Computed values

Formula & Space group & Case & Theory & Remark & Result \\
\hline
In in place of Si near the interface of amorphous SiO₂ atop amorphous InGaZnO₄ in model 2 & - & 5.7 Å into the amorphous SiO2 from interface 1, at a site bonded to 4 O, Fermi level at the VBM of amorphous InGaZnO4, against tetragonal In and Si & HISS & one site in one model; a hybrid's energy for a metal is a doubtful reference; not checked against measurements & formation energy of the defect with charge q = +1 7.14 eV; formation energy of the defect with charge q = 0 7.50 eV; formation energy of the defect with charge q = -1 8.40 eV \\
wurtzite aluminum nitride & P6₃mc, No. 186 & Ge substituting for Al paired with C substituting for N, charge +1, spin 1/2, about Cs symmetry, nucleus: Ge with 3 N at 1.88 to 1.89 Å and 1 C at 1.89 Å, part of the defect, 1.89 Å from the atom with the most spin & PBEsol on HSE06 geometries & - & C_Q(⁷³Ge) 38.9 MHz; local spin population from Voronoi analysis 0.001 electrons \\
bond-breaking step N₂H₄* → NH₂NH* + hydrogen adatom on molybdenum (110) with a preadsorbed C₆H₆ density of 1.7 nm⁻² & - & slab cell with a surface area of 1.75 nm² & RPBE//rev-vdW-DF2 & any barrier to entering the layer is left out & apparent activation energy relative to the gas-phase reactant 0.18 eV \\
Ti_S point defect in suspended monolayer 1T-HfS₂ & - & - & rev-vdW-DF2 & depends on the cell's size; the same atoms are lower as another defect; a lower bound, as the guest's own compounds aren't counted; not checked against measurements & neutral-state formation energy at Hf-rich chemical potentials, with hexagonal close-packed titanium as the Ti source 2.15 eV; neutral-state formation energy at S-rich chemical potentials, with hexagonal close-packed titanium as the Ti source 4.51 eV \\
trigonal Ta₂N (ditantalum nitride) & P-31m, No. 162 & V in solid solution, chemical potentials bounded by the elemental phases or spontaneous vacancy formation, competing compounds not considered & r²SCAN & not checked against measurements & equilibrium E_a for interstitial diffusion from the ground-state site, Ta-rich 7.14 eV; equilibrium E_a for interstitial diffusion from the ground-state site, N-rich 8.68 eV \\
the reaction CO2* → CO* + O* on Ru/Si-terminated CsCl-type RuSi(110) precovered with 6.2 CO per nm² & - & 0.97 nm² cell & harmonic transition-state theory on rev-vdW-DF2 & this method missed its lab check on clean surfaces' barriers; any barrier to entering the layer is left out & log10 of the probability of reaction per impinging gas molecule at 300 °C, provided the layer does not block it -3.6 \\
initially bare α-Al2O3(1-102), after replacing 1.6 O per nm² by S & - & 1.22 nm² slab cell & r2SCAN+rVV10 & - & ⟨q_Bader⟩, added S, CN_Al = 2 -1.55 e; mean S-Al bond length for added sulfur bonded to 2 Al 2.255 Å \\
fluorinated monoclinic HfO2(-111), with 18.3 F per nm² & - & surface Hf atom (bonded to 4 F and 4 O; 2.2 Å below the adsorbate-free surface's top heavy atom) beside intact adsorbed WF6, coverage 0.76 per nm² & HSE06 ΔSCF on r2SCAN+rVV10 geometries & its lab check passed, but had no case like this; the surface is metastable, as it has a lower form; its calibration, in a metal, may not carry over; a bond of the surface opens; less sure for a transition metal in a compound & Hf 4f7/2 binding energy (referenced to the vacuum level of the adsorbate-free surface, calibrated to one measured line) 24.95 eV \\
OH- and NH-covered beta-phase Si₃N₄(0001) (6.0 and 6.0 per nm², respectively) & - & N atom (in C16H40N4Ta, which has no bond to the surface; bonded to 2 C and Ta; one of 2 alike) of reacted Ta(NtBu)(NEt2)3 (turned into C16H40N4Ta (with H from the slab, with no bond to the surface)), coverage = 0.67/nm2 & r2SCAN on r2SCAN+rVV10 geometries & the surface is metastable, as it has a lower form; other products may be lower & atoms-in-molecules (AIM) charge on N in the ground state -1.27 e; final-state Bader charge of N, including the core-hole charge -1.19 e; Bader electrons gained by the adsorbate upon core-hole creation (overestimates the charge transfer) 0.06; CLS_max − CLS_min for N 1s over like atoms (initial state) 0.11 eV \\
Mo at the Σ5 [001] symmetric tilt grain boundary with (210) boundary plane in fcc Cu & - & with 1.17 solute atoms per square nanometre & RPBE & the same calculation in r2SCAN missed its lab check & segregation energy at the most favorable segregation site, referenced to the lowest-energy bulk Cu site (negative means segregation is favorable) -0.20 eV \\
MoF₆* → MoF₅* + F* on Si-terminated Mo₃Si(110) with 14.8 F nm⁻² preadsorbed & - & slab cell with a surface area of 1.35 nm² & optB88-vdW//rev-vdW-DF2 & the same calculation in rev-vdW-DF2 missed its lab check on clean surfaces' barriers; the layer has a lower arrangement that the search missed; the saddle has no imaginary mode on a rigid slab; the surface itself rearranges; the layer rearranges into a higher form than its reference, and a lower one may exist; may include a further rebuilding of the surface; any barrier to entering the layer is left out & apparent activation energy relative to the gas-phase reactant -0.34 eV \\
Ge(111) slab with a single H atom adsorbed on every top-layer atom & - & band of the symmetric Hf-N stretch of N bonded to two C and Hf (mixed with the rock of CH3 bonded to N; symmetric N-C stretch of CH3 bonded to N; one mode per cell) at the reacting site after the step Ge-H* + Hf(NMe2)4 → Ge-Hf(NMe2)3* + HNMe2, 1.2 nm² per periodic cell & rev-vdW-DF2 & the product may have lower forms & avg. bond length (stretching bonds) 2.018 Å \\
hexagonal Co (cobalt) & P6₃/mmc, No. 194 & S–vacancy complex, ferromagnetic, S with 12 Co neighbors & r2SCAN on rescaled RPBE geometries & not checked against measurements; this functional tends to overestimate metals' moments & interstitial S–vacancy binding energy without zero-point correction (positive = attractive) 4.05 eV; S–vacancy binding energy (relative to interstitial S, positive for attraction, including RPBE zero-point energy) 4.11 eV \\
rock-salt magnesium oxide & - & N substituting for O paired with Li substituting for Mg, charge +3, Cs symmetry, local vibrational mode: the highest of 3 & PBEsol at r2SCAN's lattice & its lab check passed, but had no case like this & harmonic wavenumber 1013 cm⁻¹ \\
amorphous InGaZnO₄ (a-InGaZnO₄) & - & In atom (bonded to 6 O; 3.98 Å from the defect) at an O vacancy holding one H (charge -1; as H on metal; the missing O was bonded to 1 In, 2 Ga and 1 Zn; nearest metals Zn at 1.9 Å, Ga at 1.9 Å, In at 2.5 Å, Ga at 2.9 Å and Ga at 3.1 Å) & r²SCAN & such values missed their lab check, which had only other elements; a learned potential made the glass; it may ionize in a larger cell; metals trap two of the electrons, and in HSE06 such forms are almost never as stable as charge +1; includes a lasting rearrangement of the glass & ¹¹⁵In C_Q 166 MHz; asymmetry parameter η of the electric field gradient tensor 0.88 \\
Be/Ge co-doped zinc-blende AlN (16.7% Be and 16.7% Ge, as fractions of cation sites) & - & fully relaxed, single Al₃₂Be₈Ge₈N₄₈ SQS & r2SCAN+rVV10 & not checked against measurements & cell length a 4.316 Å \\